Q: What does r2SCAN+rVV10 give for the (1 1 2) face of SrBiSe2F (P4/nmm) (terminated by Se (out of SrSe), with Bi, a half layer of F, Se, Sr (out of SrSe) and SrSe beneath)?
A: The outward relaxation of surface Se atoms relative to the slab center is -0.17 angstrom.

Task: estimate the DFT-r2SCAN result for the (1 0 1) face of Y4CON2 (I4/mmm) (terminated by a half layer of YO, with YN beneath).
Answer: isotropic surface stress f (tensile positive) 0.5 N/m

Task: estimate the DFT-r2SCAN result for the (10-1) surface of Ca2MgMoO6 (P21/c) (ending in O over O, from the bulk band edges).
Answer: E_vac − E_CBM 4.2 eV

Task: estimate the DFT-HSE06 result for a randomly mixed alloy of Cu2CdGeTeSe3 (I-42m).
Answer: computed band gap including spin-orbit coupling 0.72 eV and computed bandgap bowing coefficient b 0.23 eV